DFT results

compound & space group & system & functional & remark & hole effective mass (harmonic mean over directions) [m₀] \\
\hline
ordered Al$_{0.2}$In$_{0.6}$Ga$_{0.2}$P$_{0.6}$As$_{0.4}$ & #6 & - & PBE & doubtful: the gap is so narrow that the bands may be inverted & 0.144 \\
WPb$_{2}$O$_{5}$ & #12 & - & PBE & - & 2.380 \\
BiSn$_{2}$Sb$_{3}$Te$_{8}$ & #6 & two-dimensional (2D) nanosheet, 1 layer thick & rev-vdW-DF2 & doubtful & 0.166 \\
Ga5P2As3 & Cm & - & revPBE & - & 0.147 \\
ScLaO$_{3}$ & #11 & - & PBE & doubtful & 2.142 \\
ordered GaSe$_{0.5}$S$_{0.5}$ & #8 & - & r2SCAN+D3(BJ) & - & 0.403 \\
ordered WS$_{1.5}$Se$_{0.5}$ & #6 & - & rev-vdW-DF2 & - & 0.747 \\
H4SnN2F2 & C2/m & sheet, 2 layers & r2SCAN & doubtful & 0.848 \\
Ge2Bi2Te5 & Cm & - & PBEsol & doubtful: the gap is so narrow that the bands may be inverted & 0.168 \\
KH2OBr2Cl & Pc & - & PBEsol & doubtful & 4.149 \\
ZnSn$_{3}$O$_{4}$ & #25 & - & PBE+D3(BJ) & - & 0.662 \\
MoHfO$_{5}$ & #31 & - & PBEsol & doubtful & 3.673 \\
Al$_{2}$B$_{4}$P$_{5}$N & #21 & - & r2SCAN+rVV10 & - & 0.403 \\
monoclinic indium gallium aluminum phosphide In$_4$GaAlP$_6$ & Cm, no. 8 & - & PBE & - & 0.165 \\
Janus SnSSe & P3m1 & - & PBE+D3 & - & 0.683 \\
ordered In$_{0.5}$Ga$_{0.1}$Al$_{0.4}$P$_{0.4}$As$_{0.6}$ & #6 & - & r2SCAN & - & 0.217 \\